DFT results

MS-B86bl run on gamma′-Ni4N, +2.4% biaxial strain in (001), no Poisson relaxation finished: energy relative to the unstrained cell = 14.82 meV/atom, mean in-plane stress, positive in tension = 10.08 GPa
DFT (PBEsol) run on MgCdZnS3 (P1, no. 1) finished: volume = 22.0 Å³ per atom
DFT (PBEsol) run on ordered AlAs0.25Sb0.75 (R3m, no. 160) finished: transverse speed of sound in a polycrystal = 2.723 km/s, elastic Debye temperature = 298.7 K
hybrid DFT (HSE06) run on CsAlBiH (P3m1) finished: theoretical band gap = 1.15 eV
MS2 run on CdSn2Se2Te (P3m1, no. 156), (0001) biaxial strain, ε = +1.5% finished: theoretical band gap = 0.00 eV
LDA (VWN) run on L12-ordered Au3Cu, uniaxially strained by -1.5% along [111] finished: density of states within about 0.2 eV of the Fermi level = 0.312 states/eV per atom, mean Fermi velocity = 8.496 10⁵ m/s
DFT (PBEsol) run on ordered PbGe0.5Si2.5 (P3m1, no. 156) (remark: without LO-TO splitting) finished: highest zone-center phonon = 437 cm⁻¹
DFT (PBEsol) run on Ba3SiS4O (R3m, no. 160) finished: mean electronic relative permittivity = 4.716, long-wavelength refractive index (mean over directions) = 2.172, birefringence (extraordinary less ordinary index) = -0.163